Calculations on Al₂Br₈Pd (space group C2/m) with hybrid DFT (HSE06) yield a calculated bandgap of 2.59 eV. Calculations on K4PtSn9 (space group I4mm) with r2SCAN+rVV10 yield a calculated bandgap of 1.30 eV. With DFT (r2SCAN), we obtain for Mg₃Pt (space group P6₃/mmc) a calculated bandgap of 0.00 eV. With hybrid DFT (HSE06), we obtain for CdN₈Sn₄Zn₃ (space group P1) a calculated bandgap of 1.18 eV. With GW (G₀W₀@r2SCAN), we obtain for AsB₄P₃ (space group P3m1) (start: r²SCAN) a calculated bandgap of 1.82 eV. Calculations on BaTiSiO5 (space group C2/c) with hybrid DFT (HSE06) yield a calculated bandgap of 4.18 eV. With DFT (r2SCAN), we obtain for LiMnO₄ (space group Cmcm) a calculated bandgap of 1.68 eV. As measured, BaO (rocksalt, Fm-3m) has a band gap of 4.0 eV. With hybrid DFT (HSE06), we obtain for BaO (space group P6₃/mmc) a calculated bandgap of 3.48 eV. With r2SCAN+U, we obtain for MnO₈Ti₃ (space group P2/m) a calculated bandgap of 1.48 eV. In experiments on MgSe (zincblende, F-43m), the band gap is 4.0 eV. With DD-r2SCANH with spin-orbit coupling, we obtain for NiAs-type MgSe (space group P6₃/mmc) a calculated bandgap of 3.91 eV. Calculations on O₁₂Te₂Ti₃ (space group P321) with hybrid DFT (HSE06) yield a calculated bandgap of 3.67 eV. Calculations on AlGe₂LiN₄ (space group Pc) with hybrid DFT (HSE06) yield a calculated bandgap of 4.59 eV. Calculations on PdSeSr₂ (space group R3̄m) with DFT (r2SCAN) yield a calculated bandgap of 0.90 eV. With HSE06+D3, we obtain for CsNaRb₂S₈W₂ (space group P3̄m1) a calculated bandgap of 2.85 eV. Calculations on Ge₂NiO₆ (space group P4₂/mnm) with hybrid DFT (HSE06) yield a calculated bandgap of 1.66 eV. With hybrid DFT (HSE06), we obtain for Rb2Bi2Hf3S10 (space group P42/m) a calculated bandgap of 2.15 eV. Calculations on NdTaO4 (space group P21/c) with hybrid DFT (HSE06) (remark: 4f levels left out) yield a calculated bandgap of 5.21 eV. Calculations on HoGeTe3 (space group R-3) with hybrid DFT (HSE06) (remark: 4f levels left out) yield a calculated bandgap of 1.31 eV. Calculations on RbTaTeO6 (space group P2/c) with hybrid DFT (HSE06) yield a calculated bandgap of 4.17 eV. With hybrid DFT (HSE06), we obtain for K₂O₄PbZn (space group P2/c) a calculated bandgap of 2.62 eV. With hybrid DFT (HSE06), we obtain for AgTe₂Y (space group P4̄2₁m) a calculated bandgap of 1.44 eV. With hybrid DFT (HSE06), we obtain for tuite (Ca₃O₈P₂) a calculated bandgap of 7.48 eV. Experiment gives OSn (P4/nmm) a band gap of 0.7 eV (indirect, optical absorption). With hybrid DFT (HSE06), we obtain for OSn (space group Pca2₁) a calculated bandgap of 2.26 eV. With hybrid DFT (HSE06), we obtain for Al₂HgS₄ (space group Pc) a calculated bandgap of 3.29 eV.